DFT results

1. C10H10Li2O8S2 (space group P21/c): r2SCAN+rVV10 electron density-of-states effective mass 5.2 m₀, Nc at 300 K 3e+20 per cm³, energy separation to the next conduction band 0.00 eV, effective hole mass 3.5 m₀, hole DOS mass mdh 4.0 m₀, effective density of states for holes at T = 300 K 2e+20 per cm³